Simulation summary

crystal  space group  system  functional  result  experimental value
RbYS₂  R3̄m  -  WC  C33 82.89 GPa; C44 28.13 GPa; Voigt-Reuss-Hill Poisson ratio ν_VRH 0.240; polycrystalline longitudinal sound velocity 4.785 km/s; aggregate shear-wave velocity VS 2.800 km/s; elastic-constant Debye temperature TD 309.6 K  -
D022 TaAl3  I4/mmm  -  PBEsol  C33 291.0 GPa; C44 109.8 GPa; maximum phonon frequency at Γ (simulation cell) 397.7 cm^-1; Voigt-Reuss-Hill Poisson ratio ν_VRH 0.188; polycrystalline longitudinal sound velocity 6.399 km/s; aggregate shear-wave velocity VS 3.965 km/s  -
Ti₂HfCN₂  I4/mmm  -  PBEsol  C33 647.5 GPa; C44 178.1 GPa; Voigt-Reuss-Hill Poisson ratio ν_VRH 0.211; polycrystalline longitudinal sound velocity 8.016 km/s; aggregate shear-wave velocity VS 4.850 km/s; elastic-constant Debye temperature TD 732.2 K  -
BeZnSeTe  R3m  +3% uniaxial strain along [0001]  PBEsol  C33 119.1 GPa; C44 28.56 GPa; strain energy Es 6.523 meV atom⁻¹; σ (uniaxial, tension positive) 3.363 GPa; Voigt-Reuss-Hill Poisson ratio ν_VRH 0.255; polycrystalline longitudinal sound velocity 4.478 km/s  -
CdZnSSe  P3m1  on the lattice of HgZnSSe  PBEsol  C33 113.7 GPa; C44 18.27 GPa; Voigt-Reuss-Hill Poisson ratio ν_VRH 0.334; polycrystalline longitudinal sound velocity 4.109 km/s; aggregate shear-wave velocity VS 2.054 km/s; elastic-constant Debye temperature TD 238.5 K  -
SrPd₅  P6/mmm  -  PBEsol  C33 249.0 GPa; C44 60.32 GPa; Voigt-Reuss-Hill Poisson ratio ν_VRH 0.312; polycrystalline longitudinal sound velocity 4.637 km/s; aggregate shear-wave velocity VS 2.425 km/s; elastic-constant Debye temperature TD 307.8 K  -
Pd2Cd3  P-3m1  -  LDA  C33 224.0 GPa; C44 19.89 GPa; Voigt-Reuss-Hill Poisson ratio ν_VRH 0.397; polycrystalline longitudinal sound velocity 3.976 km/s; aggregate shear-wave velocity VS 1.644 km/s; elastic-constant Debye temperature TD 210.0 K  -
LiIO₃ (lithium iodate)  P6₃  -  PBEsol  C33 59.23 GPa; C44 23.50 GPa; Voigt-Reuss-Hill Poisson ratio ν_VRH 0.214; polycrystalline longitudinal sound velocity 4.027 km/s; aggregate shear-wave velocity VS 2.429 km/s; elastic-constant Debye temperature TD 341.7 K  C33 = 55.9 GPa (α, single crystal), C44 = 18 GPa (α, single crystal, constant electric field), Poisson's ratio = 0.23, longitudinal speed of sound = 3.864 km/s (hexagonal, 298 K, Hill average of single-crystal elastic constants), transverse speed of sound = 2.24 km/s (hexagonal, 298 K, Hill average of measured adiabatic single-crystal elastic constants), Debye temperature = 311.2 K (hexagonal, 298 K, from elastic constants, Hill average of single-crystal elastic constants)
Ni₃Hf₂S₂  R3̄m  -  r2SCAN  C33 291.6 GPa; C44 68.74 GPa; Voigt-Reuss-Hill Poisson ratio ν_VRH 0.314; polycrystalline longitudinal sound velocity 4.866 km/s; aggregate shear-wave velocity VS 2.534 km/s; elastic-constant Debye temperature TD 345.5 K  -
LiBO2  I-42d  -  PBEsol  C33 226.6 GPa; C44 164.3 GPa; Voigt-Reuss-Hill Poisson ratio ν_VRH 0.219; polycrystalline longitudinal sound velocity 10.48 km/s; aggregate shear-wave velocity VS 6.282 km/s; elastic-constant Debye temperature TD 1073 K  -
Zr₂TaNbN₄  P6̄m2  -  r2SCAN  C33 598.3 GPa; C44 138.8 GPa; Voigt-Reuss-Hill Poisson ratio ν_VRH 0.259; polycrystalline longitudinal sound velocity 7.461 km/s; aggregate shear-wave velocity VS 4.256 km/s; elastic-constant Debye temperature TD 628.2 K  -
MgZnSe₂  R3̄m  -  PBEsol  C33 132.8 GPa; C44 33.22 GPa; Voigt-Reuss-Hill Poisson ratio ν_VRH 0.292; polycrystalline longitudinal sound velocity 4.741 km/s; aggregate shear-wave velocity VS 2.568 km/s; elastic-constant Debye temperature TD 318.1 K  -
CaAl₂Se₄  I4̄  -  PBEsol  C33 26.17 GPa; C44 16.75 GPa; Voigt-Reuss-Hill Poisson ratio ν_VRH 0.271; polycrystalline longitudinal sound velocity 3.597 km/s; aggregate shear-wave velocity VS 2.015 km/s; elastic-constant Debye temperature TD 227.5 K  -
2H-SiC  P63mc  -1.5% biaxial strain in the (0001) plane  PBEsol  C33 579.4 GPa; C44 150.1 GPa; strain energy Es 9.233 meV atom⁻¹; half-trace of the in-plane stress tensor (compression negative) -9.599 GPa; Voigt-Reuss-Hill Poisson ratio ν_VRH 0.193; polycrystalline longitudinal sound velocity 12.28 km/s  unstrained SiC (phase not stated): Poisson's ratio = 0.14 (ceramic grade SiC-3), longitudinal speed of sound = 11400 m/s, or 11.4 km/s (ceramic, sintered, high density plate, ultrasound)
ThCr2Si2-type LaCo₂Si₂  -  -  PBEsol  C33 155.4 GPa; C44 108.9 GPa; Voigt-Reuss-Hill Poisson ratio ν_VRH 0.249; polycrystalline longitudinal sound velocity 5.965 km/s; aggregate shear-wave velocity VS 3.446 km/s; elastic-constant Debye temperature TD 456.2 K  -
O3-NaRhO₂  -  -  PBEsol  C33 162.1 GPa; C44 56.59 GPa; Voigt-Reuss-Hill Poisson ratio ν_VRH 0.269; polycrystalline longitudinal sound velocity 6.020 km/s; aggregate shear-wave velocity VS 3.382 km/s; elastic-constant Debye temperature TD 508.4 K  -